Calculated properties

Compound  Symmetry  System  Functional  Result
Te  Pm3̄m  strained +1.12% in shear between [100] and [001]  DFT-LDA  average nearest-neighbor distance 3.131 Å; shortest bond length from Te to its first coordination sphere 3.131 Å; distance from tellurium to the furthest atom in its first coordination sphere 3.131 Å
cuprite (Cu₂O)  -  strained +3% in shear between [001] and [110]  DFT (PBE)  average nearest-neighbor distance 1.865 Å; shortest bond length from O to its first coordination sphere 1.864 Å; distance from oxygen to the furthest atom in its first coordination sphere 1.868 Å
Co2P  Fm-3m  on the lattice of Ir2P  DFT (PBE)  average nearest-neighbor distance 2.420 Å; average Co-site bond length (4 nearest neighbors) 2.420 Å
ordered W₀.₅Mo₀.₅S₁.₅Se₀.₅  P3m1  uniaxial [0001] strain of -4.5%, laterally clamped  PBE+D3(BJ)  average nearest-neighbor distance 2.419 Å; shortest bond length from S to its first coordination sphere 2.399 Å; distance from sulfur to the furthest atom in its first coordination sphere 2.400 Å
O8 Si1 Ti3  C2/m  constrained to the Sn₃SiO₈ lattice  DFT (PBEsol)  average nearest-neighbor distance 1.930 Å; average Ti-site bond length (6 nearest neighbors) 2.033 Å
ordered Sn₀.₅Ge₀.₂₅Si₀.₂₅O₂  Pmmm  strained +4.5% in shear between [010] and [100]  DFT (PBEsol)  average nearest-neighbor distance 1.901 Å; shortest bond length from O to its first coordination sphere 1.811 Å; distance from oxygen to the furthest atom in its first coordination sphere 2.064 Å
Cs2Ba2Cl3I3  Pmmm  on the lattice of Cs2Pb2Cl3I3  DFT (PBE)  average nearest-neighbor distance 3.234 Å; average Ba-site bond length (6 nearest neighbors) 3.052 Å
tetragonal CrB  -  strained +2.25% in shear between [110] and [001]  r2SCAN meta-GGA  average nearest-neighbor distance 1.950 Å; shortest bond length from B to its first coordination sphere 1.764 Å; distance from boron to the furthest atom in its first coordination sphere 1.781 Å